{"compound": "La3LuCo2Sn5", "space_group": "No. 8", "method": "DFT-HSE06", "density of states within about 0.4 eV of the Fermi energy [states/eV per atom]": 0.474, "mixing energy relative to Lu4Co2Sn5 and La4Co2Sn5 in the C2/m structure [meV/atom]": 19.00}